Calculated properties

binary-encounter-Bethe (BEB) theory on G0W0 levels//ωB97X-D3(BJ) run on gaseous MoCl5(NCO), name: pentachloro(isocyanato)molybdenum (remark: not checked against measurements) finished: total electron-impact ionization cross section at 12 eV = 0.516 Å², total electron-impact ionization cross section at 15 eV = 3.72 Å², total electron-impact ionization cross section at 20 eV = 10.0 Å², total electron-impact ionization cross section at 30 eV = 18.5 Å², total electron-impact ionization cross section at 50 eV = 25.3 Å², total electron-impact ionization cross section at 70 eV = 26.6 Å²
r2SCAN+rVV10 run on bromine-modified Y2O3(111) (bixbyite, bare starting surface, 0.5 substitutions/nm², each replacing one O with 2 Br), reaction O(surface) + 2 HBr(g) → 2 Br(surface) + H2O(g), lateral cell area of 1.94 nm² (remark: not checked against measurements) finished: mean reaction energy (from zero up to this coverage) = -4.06 eV
r2SCAN on r2SCAN+rVV10 geometries run on clean Ru(0001) surface, Cl atom (bonded to Hf, and to Ru of the surface; one of 2 alike) of intact adsorbed HfCp2Cl2, surface coverage 0.99 nm⁻² (remark: partly dissociated, with a bond stretched by over 18%) finished: Bader charge of Cl (ground state) = -0.61 e, Bader charge of Cl (with the core hole, counting its charge) = -0.05 e, adsorbate's gain of Bader electrons with the core hole (which overstates the charge transfer) = 0.65, range of the initial-state Cl 2p3/2 shifts over the like atoms (highest less lowest) = 0.12 eV
ωB97M-V/SMD//B3LYP-D4 run on Si–N scission by HF2⁻(aq) at SiF2-NH in cyclo-SiF2NH(SiH2NH) (Si3N4 cluster model), 3 extra explicit H2O, [etchant] = 1 M, associative pathway (remark: this method missed its lab check) finished: electronic energy of the reactant complex relative to the separated reactants = -25.8 kJ/mol, electronic energy of the first transition state relative to the separated reactants (Si-F forms) = -28.5 kJ/mol, electronic energy of the first intermediate relative to the separated reactants (adduct) = -77.5 kJ/mol, electronic energy of the second transition state relative to the separated reactants (2 H transfers) = -51.9 kJ/mol, electronic energy of the second intermediate relative to the separated reactants (adduct) = -134.2 kJ/mol, electronic energy of the third intermediate relative to the separated reactants (adduct) = -134.2 kJ/mol
PBEsol run on amorphous HfO2 with 6.7 OH/nm², band of the bend of OH bonded to two Hf (mixed with the Hf-O stretch of OH bonded to two Hf; the 4th highest in wavenumber of 4 such; one mode per cell) at the reacting site after the step O-H* + HfCl4 → O-HfCl3* + HCl, lateral cell size 1.2 nm² (remark: such values missed their lab check in r2SCAN+rVV10; one small patch, and a learned potential made the glass; the product may have lower forms) finished: harmonic wavenumber = 481 cm-1
PBEsol run on tantalum diffusion along the Σ5 (210)[001] symmetric tilt grain boundary in fcc rhodium (remark: the same calculation in r2SCAN missed its lab check) finished: migration barrier of the pair of substitutional Ta and a vacancy on Rh sites (along [001]) = 1.36 eV, migration barrier of the pair of substitutional Ta and a vacancy on Rh sites (along [1-20]) = 1.66 eV, migration barrier of the Ta interstitial or interstitialcy (along [001]) = 1.40 eV, migration barrier of the Ta interstitial or interstitialcy (along [1-20]) = 1.72 eV
PW6B95-D3(BJ)//ωB97X-D3(BJ) run on product complex of the gas-phase ligand exchange Zr(N(CH3)2)4 + SiH2Cl2 → Zr(N(CH3)2)3Cl + SiH2ClN(CH3)2, total electron spin 0 (remark: not checked against measurements) finished: enthalpy at 298 K relative to the separated reactants = -145.8 kJ/mol
r2SCAN run on amorphous In-Ga-Zn oxide (In:Ga:Zn = 2:1:2), O atom (bonded to 1 In, 1 Ga and 2 Zn; 3.18 Å from the defect) at two interstitial H from a split H2 (charge 0; as one H on metal and a hydroxyl; the metals nearest to either H are In at 1.9 Å, Zn at 2.4 Å, Zn at 2.4 Å, Zn at 2.5 Å and Zn at 2.5 Å) (remark: not checked against measurements; a learned potential made the glass; with the core hole its sign may differ) finished: initial-state O 1s binding-energy shift (relative to its element's mean in the defect-free film) = 0.53 eV, initial-state O 1s binding-energy shift (relative to the same atom without the defect) = 0.29 eV
r2SCAN run on a Ga vacancy near the interface of Al2O3 on Ga-terminated GaAs(001), 0.1 Å into the GaAs from interface 1, the upper cation-terminated (001) face of GaAs against Al2O3, at a site bonded to 2 As + 3 O (remark: one site in one model; includes a wider rearrangement of the stack; the defect moves or rebonds away from this site; not converged with the cell's size; the same calculation in HSE06 missed its lab check) finished: effective correlation energy U (charge 0) = -0.41 eV
r2SCAN run on melt-quenched amorphous InGaZnO4 (quench rate 270 K/ps), O atom (bonded to 1 Ga and 3 Zn; 3.04 Å from the defect) at two interstitial H from a split H2 (charge 0; as one H on metal and a hydroxyl; the metals nearest to either H are Zn at 1.7 Å, In at 2.1 Å, Zn at 2.5 Å, Zn at 2.5 Å and In at 2.7 Å) (remark: such values missed their lab check; a learned potential made the glass) finished: quadrupole coupling C_Q of ¹⁷O = -2.09 MHz, field-gradient asymmetry η = 0.67
harmonic transition-state theory on rev-vdW-DF2 run on the reaction SiH3Cl* → SiH2Cl* + H* on Si-terminated PtSi(011) (axes b < a < c) precovered with 17.7 Pt per nm², 1.58 nm² cell (remark: this method missed its lab check on clean surfaces' barriers; an adsorbed state may be short-lived; it may split as it lands; the path may rise further; only an estimate, as no saddle converged; further bonds break past the saddle) finished: log10 of the forward rate constant in s⁻¹ (200 °C) = 12.8, log10 of the forward rate constant in s⁻¹ (300 °C) = 12.7, log10 of the forward rate constant in s⁻¹ (400 °C) = 12.6
B2GP-PLYP-D3(BJ)//ωB97X-D3(BJ) run on the gas-phase dissociative electron attachment e⁻ + La(NH2)(NEtMe)2 → La(NH2)(NEtMe) + NEtMe⁻ (remark: not checked against measurements) finished: thermochemical threshold energy at 0 K = 2.93 eV
ωB97M-V//r2SCAN+rVV10 run on β-phase Si3N4(0001) with mixed surface termination, 6.0 NH2 plus 6.0 NH per nm², etch step (*N)2SiF2 + HF(g) + HF(g) → (*N)SiF3 + *NH + HF(g) (HF breaking the Si-N back bond, with a second HF as the proton's relay; once the site has reacted with 1 HF; the site also has a dative bond to *NH2), lateral cell area of 1.50 nm² (remark: not checked against measurements; other bonds change too) finished: reaction energy (from the separated reactants to the separated products, at the best site found) = -1.59 eV
DD-PBE0 on HSE06 geometries run on C (Fd-3m, no. 227), S_C–S_C center, +1 charge state, S = 1/2, approximate C2h symmetry finished: net spin on all the C atoms = 0.58 electrons, net spin on all the S atoms = 0.41 electrons
optB88-vdW//rev-vdW-DF2 run on MoCl3/Mo3Si(110) (Si-terminated, Si precoverage 17.7 nm⁻²), simulation cell of 1.35 nm² in the surface plane (remark: the same calculation in rev-vdW-DF2 missed its lab check on clean surfaces; the surface itself rearranges; an adsorbed state may be short-lived; the search may have missed a lower arrangement of the layer) finished: adsorption energy (negative if bound) = -3.67 eV, change in adsorption energy from the clean surface (positive if weaker) = 0.42 eV
r2SCAN+rVV10 run on amorphous GeS2, reaction Ge-S + HBr → Ge-Br + H-S of one molecule with one Ge-S bond, at one 2.35 Å bond picked for a low transition state, with the attacked Ge bonded to 2 S, and the leaving S to 2 Ge at an angle of 83° to the bond (remark: this method missed its lab check on reaction energies; a learned potential made the glass) finished: free energy of reaction (each gas at 1 bar, 25 °C) = -0.40 eV, free energy of reaction (each gas at 1 bar, 400 °C) = 0.12 eV, free energy of reaction (each gas at 1 bar, 900 °C) = 0.78 eV
HSE06 ΔSCF on r2SCAN geometries run on amorphous phase of In-Ga-Zn-O with 5:1:3 cation stoichiometry, In atom (with a share of the trapped electrons; neighbours O at 2.19, 2.20 and 2.21 Å; nearest metal Zn at 2.75 Å; 4.07 Å from the defect) at interstitial H (charge -1; as a hydroxyl; nearest metals Zn at 2.6 Å, In at 2.6 Å, Ga at 2.6 Å, Zn at 2.6 Å and Ga at 2.7 Å) (remark: not checked against measurements; a learned potential made the glass; it may ionize in a larger cell; metals trap two of the electrons, and in HSE06 such forms are almost never as stable as charge +1; includes a lasting rearrangement of the glass; without the cell's charged background, about 0.2 eV higher per unit of positive charge) finished: core-level In 3d binding-energy shift (relative to its element's mean in the defect-free film) = -0.41 eV
r2SCAN+rVV10 run on α-cristobalite SiO2(101) with 4.9 single silanols per nm², band of the bend of OH bonded to Si (mixed with the rock of CH3 bonded to N; antisymmetric N-C stretch of CH3 bonded to N; the highest in wavenumber of 3 such; one mode per cell) at the reacting site after the step O-H* + HfCp(NMe2)3 → O-Hf(C5H5)(NMe2)2* + HNMe2, 1.6 nm² cell (remark: such values missed their lab check in r2SCAN+rVV10; the product may have lower forms) finished: harmonic wavenumber = 1186 cm-1
LAK with a full core hole on r2SCAN geometries run on a-In-Ga-O (cation ratio In:Ga = 3:1), O atom (neighbours Ga at 1.88 Å (which has 4 O), In at 2.17 Å (5 O), In at 2.19 Å (6 O), In at 2.29 Å (6 O)), melt-quench model no. 5, without defects, 1 eV smearing, energy calibration from the experimental ZnO peak position (remark: such values missed their lab check; a learned potential made the glass) finished: onset of the O K-edge absorption (where the cross-section reaches 0.25 Mb) = 532.43 eV, centroid of the O K-edge absorption (over 528 to 548 eV) = 538.40 eV, peak energy of the O K-edge absorption (1st of 3 peaks) = 534.4 eV, peak energy of the O K-edge absorption (2nd of 3 peaks) = 537.6 eV, peak energy of the O K-edge absorption (3rd of 3 peaks) = 540.7 eV
B2GP-PLYP-D3(BJ)//ωB97X-D3(BJ) run on gaseous CoCp(CO)(N2), name: carbonyl(cyclopentadienyl)(dinitrogen)cobalt (remark: not checked against measurements; spin-contaminated) finished: anion vertical detachment energy (the anion is in loosely held pieces) = 1.09 eV
ωB97M-V/C-PCM//B3LYP-D4 run on H2F3⁻ attack on a SiF3-OSiH3 cluster representing SiO2 with Si–O bond rupture in aqueous medium, 3 extra explicit H2O, [etchant] = 1 M, associative pathway (remark: this method missed its lab check) finished: Gibbs energy of the second transition state relative to the separated reactants (Si-F forms and 4 H transfers, 25 °C) = 17.8 kJ/mol, Gibbs energy of the second intermediate relative to the separated reactants (adduct, 25 °C) = -30.0 kJ/mol, Gibbs energy of the third transition state relative to the separated reactants (Si-O breaks, 25 °C) = -7.9 kJ/mol
HSE06 run on GaN, Sn_Ga–Fe_Ga center, charge +1, spin 5/2, about Cs symmetry, nucleus: Fe with 4 N at 1.95 to 1.99 Å, part of the defect and with the most spin (remark: transition-metal guests' couplings missed their lab check; the orbital term is left out, and may be large) finished: principal ⁵⁷Fe hyperfine value (smallest in size) = -15.1 MHz, principal ⁵⁷Fe hyperfine value (middle in size) = -15.2 MHz, principal ⁵⁷Fe hyperfine value (largest in size) = -15.3 MHz, core-polarization part of the isotropic ⁵⁷Fe hyperfine coupling = -27.3 MHz
r2SCAN run on interstitial H in a non-crystalline In-Ga-Sn mixed oxide (In:Ga:Sn = 1:1:1 by moles of metal), q = -1, H–Sn = 1.75 Å, H–In = 2.41 Å, nearest O at 2.35 Å from H (remark: a learned potential made the glass; this method's wavenumbers just missed their lab check) finished: highest harmonic wavenumber of H = 1733 cm-1, Bader charge of H = -0.37 e
HSE06 run on monoclinic ZrO2 (P2_1/c, no. 14), F_i–Cl_O center, charge -1, spin 1/2, on the O site with 3 Zr at a mean 2.09 Å, about C1 symmetry, nucleus: Zr with 6 O at 2.12 to 2.30 Å and 1 Cl at 2.48 Å, with the most spin (remark: hardly checked against measurements for such a metal; much of the isotropic part may be the PAW potential's error; the isotropic part is numerically unsure by about 3 MHz; the orbital term is left out, and may be large; the isotropic part lacks core polarization) finished: principal ⁹¹Zr hyperfine value (smallest in size) = 55.0 MHz, principal ⁹¹Zr hyperfine value (middle in size) = 70.9 MHz, principal ⁹¹Zr hyperfine value (largest in size) = 98.0 MHz
HSE06 run on O vacancy defect near the polar-face SiO2/4H-SiC interface, model no. 3, 0.7 Å into the amorphous SiO2 from interface 1, the Si face, (0001), of 4H-SiC against SiO2, total charge 0, reaction: among the atoms of Si-Si + H2, a step that breaks H-H and forms Si-H and Si-H (remark: one path at one site in one model; not checked against measurements) finished: energy of the initial state relative to the neutral site alone and H2 in the gas = 0.02 eV, energy of the final state relative to the neutral site alone and H2 in the gas = -2.01 eV
PBEsol run on Cl_Co at the CSL interface between B20-type CoSi(001) and bcc Ta(110), one impurity atom per 1.15 nm², near-coincidence match of 6:15 surface cells, in-plane rotation 1°, misfit accommodated by straining the tantalum 2.7% and -3.2% (remark: the same calculation in r2SCAN missed its lab check; an idealized interface, with no sites tried inside the Ta; the interface was relaxed in a higher electronic state; the conductor would break within itself first) finished: Rice-Wang change in the work of separation per solute atom (negative if embrittling) (solute on the Ta fracture surface) = -4.46 eV
optB88-vdW//rev-vdW-DF2 run on decomposition of chemisorbed or physisorbed HfH(NH)F to surface-bound Hf(NH)F and H on Hf/N-terminated HfN(100) (remark: this method puts whole depositions too far uphill) finished: reaction energy (each species adsorbed separately) = 0.35 eV
transition-state theory with Eckart tunneling on r2SCAN-D4//ωB97X-D3(BJ) run on metathesis reaction SnCl4 + BBr3 → SnBrCl3 + BBr2Cl in the gas phase (remark: not checked against measurements; part of the path wasn't followed, so the barrier may be higher) finished: log10 of the rate constant in cm³ molecule⁻¹ s⁻¹ (100 °C, high-pressure limit) = -21.7, log10 of the rate constant in cm³ molecule⁻¹ s⁻¹ (200 °C, high-pressure limit) = -20.3, log10 of the rate constant in cm³ molecule⁻¹ s⁻¹ (300 °C, high-pressure limit) = -19.3, log10 of the rate constant in cm³ molecule⁻¹ s⁻¹ (400 °C, high-pressure limit) = -18.7
ωB97X-D3(BJ) run on gaseous SbCl3(PMe3)⁻, doublet, anion of: trichloro(trimethylphosphine)antimony finished: zero-point energy = 3.220 eV
PBEsol ΔSCF on r2SCAN+rVV10 geometries run on bixbyite (Ia-3) In2O3 with a hydroxylated (111) face carrying bridging OH at an areal density of 3.4 nm⁻², N atom (in C8H24N4Ta; bonded to 2 C and Ta; accepting an H bond from O; one of 2 alike) of the adsorbed product of the step O-H* + Ta(NMe2)5 → O-Ta(NMe2)4* + HNMe2, surface coverage 0.56 nm⁻² (remark: not checked against measurements; the product may have lower forms) finished: core-level N 1s binding-energy shift (relative to N bonded to 2 C and Ta in gaseous Ta(NMe2)5, a mean over 5 such atoms) = -0.55 eV
r2SCAN+rVV10 run on amorphous Si2N2O terminated with 1.7 NH2, 3.4 OH and 3.4 NH groups per nm², etch step (*N)(*O)2Si(NH2) + HF(g) + HF(g) → (*N)(*O)SiF(NH2) + *OH + HF(g) (HF breaking the Si-O back bond, with a second HF as the proton's relay), cleavage of the 1.63 Å bond of the Si initially coordinated by O at 1.63 and 1.64 Å and N at 1.71 and 1.72 Å, cell area 1.18 nm² (remark: its edge-sharing tetrahedra may be unusually reactive; one patch of a glass that a learned potential made; one site of one small amorphous model; the surface is metastable, as it has a lower form) finished: highest occupied level of the slab (after the step, with any gaseous product gone, relative to vacuum) = -5.76 eV, lowest unoccupied level of the slab (after the step, with any gaseous product gone, relative to vacuum) = -1.27 eV, change in the cell's outward dipole (after the step, with any gaseous product gone, from the surface before the step) = -0.08 e Å
rev-vdW-DF2 run on bilayer of boron phosphide on WSSe (S-W-Se from the bottom) sliding from AbA Ba to AbA Cb stacking, sites labeled bottom to top, uppercase for anions and lowercase for cations, strained to the same lattice parameter (remark: not checked against measurements) finished: lattice constant = 3.221 Å, change in the electrostatic potential step (vacuum above minus below) = 87.1 mV, switchable 2D polarization (half the magnitude of the change in the vertical dipole per area) = 0.386 pC/m